First-principles data

Within Boltzmann equation in r2SCAN+U, Ca2TaMoO6 (space group P21/m) is found to have a relative contribution of phonon coherences to the lattice thermal conductivity at room temperature (BTE, r2SCAN+U) of 9.40 % and a mean fractional linewidth ⟨Γ/ω⟩ at room temperature from the r2SCAN+U phonon Boltzmann equation of 1.84 %.

Within Boltzmann equation in r2SCAN+U, monoclinic Ag2CuTiO4 (space group P2/m) is found to have a relative contribution of phonon coherences to the lattice thermal conductivity at room temperature (BTE, r2SCAN+U) of 5.00 % and a mode-averaged phonon linewidth normalized by frequency at room temperature in r2SCAN with a Hubbard U correction of 3.2 %.

MgV2(AsO4)2F2 (space group P1) was studied in Boltzmann equation in r2SCAN+U, where its relative contribution of phonon coherences to the lattice thermal conductivity at room temperature (BTE, r2SCAN+U) equals 25.79 % and its mean fractional linewidth ⟨Γ/ω⟩ at room temperature from the r2SCAN+U phonon Boltzmann equation equals 3.50 %.

Within Boltzmann equation in r2SCAN+U, tetragonal Sr2NiMoO6 is found to have a relative contribution of phonon coherences to the lattice thermal conductivity at room temperature (BTE, r2SCAN+U) of 15.72 % and a mean fractional linewidth ⟨Γ/ω⟩ at room temperature from the r2SCAN+U phonon Boltzmann equation of 3.50 %.